Simulation summary

ordered Ca2SnTe0.5Se2.5 (C2/m, #12) by GGA-PBEsol -> calculated smallest direct gap 1.052 eV
Be2CdZn2S5 (R3m, #160) by AK13 -> calculated smallest direct gap 3.651 eV